When MgSnP in P4/nmm is calculated with MACE-MPA-0 (machine-learned potential), the E_form is -0.26 eV/atom.
When tetragonal Al2 Ni1 Ru1 in P4/mmm is calculated with DFT (PBEsol), the ρ_calc is 7.080 g/cm3, the average nearest-neighbor distance ⟨dNN⟩ is 2.534 Å, the unit cell dimension a is 2.973 Å, the c is 5.670 Å and the average Al-site bond length (14 nearest neighbors) is 2.704 Å.
When RuVN2 in P-6m2 (on the lattice of TaVN2) is calculated with DFT (PBEsol), the electronic density of states near the Fermi level (within about 0.2 eV) is 0.788 states/eV per atom, the average electron speed at the Fermi level is 2.967 10⁵ m/s, the Drude plasma energy ħω_p averaged over directions is 4.738 eV, the ħω_p,ab is 4.582 eV, the bare c-axis plasma frequency ωp,c is 5.035 eV and the orientationally averaged ρλ figure of merit is 7.614 10⁻¹⁶ Ω m².
We ran r2SCAN meta-GGA on tetragonal Ca1 Cu1 O2 in P4/mmm and found that its E_form is -1.99 eV/atom.
We ran DFT (PBEsol) on tetragonal C2 Hf1 Ta1 in P4/mmm (m/n superlattice, m = 1, n = 1) (remark: doubtful) and found that its room-temperature resistivity is 15.0 uOhm cm.
We ran DFT (PBE) on hexagonal ordered ZnS0.5Se0.5 in P-6m2 and found that its atomic volume is 18.1 Å3/atom.
We ran DFT (PBE) on orthorhombic Si4 Ti1 V1 in F222 (at the lattice parameters of HfTiSi4) and found that its electronic density of states near the Fermi level (within about 0.2 eV) is 0.388 states/eV per atom.
We ran DFT (PBEsol) on orthorhombic ordered Sn0.5Si0.5O2 in Cmmm and found that its ρ_calc is 5.872 g/cm3, its average nearest-neighbor distance ⟨dNN⟩ is 1.836 Å, its unit cell dimension a is 6.271 Å, its lattice parameter b is 6.433 Å, its c is 2.955 Å and its average Si-site bond length (6 nearest neighbors) is 1.828 Å.